rhombohedral lanthanum vanadium trioxide (R-3c), La-site Zr, site fraction 1/6
functional: WC
remark: not the ground state
density of electronic states g(E) within roughly 0.4 eV on either side of the Fermi level: 0.428 states/eV per atom
spin polarisation in the vicinity of the Fermi level: 91.99 %
total spin moment m_s of the cell: 13 μ_B
highest spin moment of any atom: 2.032 μ_B

hexagonal magnesium diboride, Mg-site Zr, 6.25% Zr doping
functional: HSEsol
density of electronic states g(E) within roughly 0.4 eV on either side of the Fermi level: 0.172 states/eV per atom

orthorhombic V3SiC (Pnma), neutral vacant Si site, 40-atom supercell
functional: HSE06
density of electronic states g(E) within roughly 0.4 eV on either side of the Fermi level: 0.443 states/eV per atom

tetragonal Mg3Zr (P4/mmm)
functional: rSCAN
density of electronic states g(E) within roughly 0.4 eV on either side of the Fermi level: 0.582 states/eV per atom

MAX-phase V2GaC, vanadium-site Mn, site fraction 1/16
functional: r2SCAN+rVV10
density of electronic states g(E) within roughly 0.4 eV on either side of the Fermi level: 0.536 states/eV per atom
spin polarisation in the vicinity of the Fermi level: -2.40 %
total spin moment m_s of the cell: 2.135 μ_B
highest spin moment of any atom: 2.745 μ_B

hexagonal Sr5InGa5 (P-6m2), neutral Sr self-interstitial, 33-atom supercell
functional: LDA
density of electronic states g(E) within roughly 0.4 eV on either side of the Fermi level: 0.506 states/eV per atom

WMoAl10 (P312)
functional: HSE06
density of electronic states g(E) within roughly 0.4 eV on either side of the Fermi level: 0.144 states/eV per atom

tetragonal SnSi4CGe4 (I-4m2), C-site P, site fraction 1/5
functional: GFN1-xTB (tight binding)
density of electronic states g(E) within roughly 0.4 eV on either side of the Fermi level: 0.165 states/eV per atom

D0c Pt3Al
functional: HSE06
density of electronic states g(E) within roughly 0.4 eV on either side of the Fermi level: 0.391 states/eV per atom

Ti2TaNbC4 (Pmmm), neutral C vacancy (next to 2 Ta and 4 Ti), 32-atom cell
functional: HSE06
density of electronic states g(E) within roughly 0.4 eV on either side of the Fermi level: 0.251 states/eV per atom

orthorhombic Si7C5Ge2 (Imm2)
functional: r²SCAN
density of electronic states g(E) within roughly 0.4 eV on either side of the Fermi level: 0.116 states/eV per atom

tetragonal YbAu2 (I4/mmm), Yb-site Ta, site fraction 1/9
functional: r²SCAN
remark: doubtful
density of electronic states g(E) within roughly 0.4 eV on either side of the Fermi level: 4.566 states/eV per atom

tetragonal NiCo2Se4 (I4_1/amd)
functional: r²SCAN
density of electronic states g(E) within roughly 0.4 eV on either side of the Fermi level: 0.524 states/eV per atom

hexagonal CaAg6Ga4 (P-6m2), Ga-site Zn (10-fold site), 12.5% Zn doping
functional: HSE06
density of electronic states g(E) within roughly 0.4 eV on either side of the Fermi level: 0.298 states/eV per atom

tetragonal Fe8Pt (I4/mmm), neutral antisite Pt on the Fe sublattice (next to 12 Fe and 2 Pt), 27-atom supercell
functional: HSE06
density of electronic states g(E) within roughly 0.4 eV on either side of the Fermi level: 0.399 states/eV per atom
spin polarisation in the vicinity of the Fermi level: -41.00 %
total spin moment m_s of the cell: 70.51 μ_B
highest spin moment of any atom: 3.275 μ_B

hexagonal SrHg3 (P6_3/mmc), Sr-site Na, site fraction 1/6
functional: PBEsol
density of electronic states g(E) within roughly 0.4 eV on either side of the Fermi level: 0.464 states/eV per atom

orthorhombic Zr6N2O (Pnnm), neutral vacant N site, 36-atom supercell
functional: r2SCAN+D3(BJ)-ATM
density of electronic states g(E) within roughly 0.4 eV on either side of the Fermi level: 0.636 states/eV per atom

trigonal Pt2SSeTe2 (P-3m1)
functional: r2SCAN+D3(BJ)
density of electronic states g(E) within roughly 0.4 eV on either side of the Fermi level: 0.381 states/eV per atom

trigonal W2V2S5Se3 (P3m1)
functional: r2SCAN+D3(BJ)
density of electronic states g(E) within roughly 0.4 eV on either side of the Fermi level: 0.168 states/eV per atom
spin polarisation in the vicinity of the Fermi level: -43.18 %
highest spin moment of any atom: 0.974 μ_B

Ni3InSn2 (P6/mmm), Ga substituting for In, 1 in 6
functional: optB86b-vdW
density of electronic states g(E) within roughly 0.4 eV on either side of the Fermi level: 0.439 states/eV per atom

1T-silicon ditelluride
functional: rev-vdW-DF2
density of electronic states g(E) within roughly 0.4 eV on either side of the Fermi level: 0.529 states/eV per atom

1T-zirconium(IV) telluride (P-3m1)
functional: OFR2
density of electronic states g(E) within roughly 0.4 eV on either side of the Fermi level: 0.297 states/eV per atom

tetragonal MnGaGe (P4/nmm), Ga-site Ni, site fraction 1/8
functional: LDA
density of electronic states g(E) within roughly 0.4 eV on either side of the Fermi level: 0.517 states/eV per atom
spin polarisation in the vicinity of the Fermi level: -13.63 %
highest spin moment of any atom: 2.260 μ_B

rhombohedral TiCu2Al4 (R3m)
functional: r²SCAN
density of electronic states g(E) within roughly 0.4 eV on either side of the Fermi level: 0.473 states/eV per atom

D022 NbPd3, Nb-site Cd, site fraction 1/9
functional: r2SCAN-L
density of electronic states g(E) within roughly 0.4 eV on either side of the Fermi level: 0.522 states/eV per atom

cubic Sc4SeS3 (Pm-3m)
functional: rSCAN
density of electronic states g(E) within roughly 0.4 eV on either side of the Fermi level: 0.571 states/eV per atom

cubic LaYAgZn (F-43m), Ag-site Li, site fraction 1/8
functional: BEEF-vdW
density of electronic states g(E) within roughly 0.4 eV on either side of the Fermi level: 1.067 states/eV per atom

B1 cadmium(II) selenide
functional: r²SCAN
density of electronic states g(E) within roughly 0.4 eV on either side of the Fermi level: 0.275 states/eV per atom

orthorhombic SrNiAl2 (Cmcm), Al-site Tl, site fraction 1/16
functional: r2SCAN+rVV10
density of electronic states g(E) within roughly 0.4 eV on either side of the Fermi level: 0.481 states/eV per atom

WPd9Zn2 (P4/mmm), Au substituting for Pd (site 3 of 4), 11.1% Au
functional: PBEsol
density of electronic states g(E) within roughly 0.4 eV on either side of the Fermi level: 0.527 states/eV per atom

orthorhombic molybdenum diphosphide (Cmc2_1), P-site Sb (4-fold site), site fraction 1/24
functional: r²SCAN
density of electronic states g(E) within roughly 0.4 eV on either side of the Fermi level: 0.169 states/eV per atom

tetragonal Mg2Sc2Au2AgZn (P-4m2)
functional: SOGGA11
density of electronic states g(E) within roughly 0.4 eV on either side of the Fermi level: 0.516 states/eV per atom